DFT results

| compound | space group | measured | theory | density [g/cm³] | energy above competing phases [meV/atom] | cohesive energy [eV/atom] |
|---|---|---|---|---|---|---|
| CuP2 | P21/c, No. 14 | density 4.2 g/cm³ | r2SCAN meta-GGA | 4.35 | -23 | 3.72 |
| CsAlS2 | P4222 | - | DFT (PBE) | 2.99 | 57 | 3.86 |